Simulation summary

crystal	space group	theory	formation energy [eV atom⁻¹]
RaNiSi	Cmce	r²SCAN	-0.4